orthorhombic Sc2Te3 in #70, (100) facet
functional: the study of adsorption in HSE06+D4 (starting from r2SCAN's structures)
adsorption energy of CO by HSE06+D4: -0.79 eV

monoclinic CuIn2Na3S8Sc2 in #10, (102) facet, slab: large
functional: the study of adsorption in HSE06+D4 (starting from r2SCAN+rVV10's structures)
adsorption energy of CO by HSE06+D4: -0.59 eV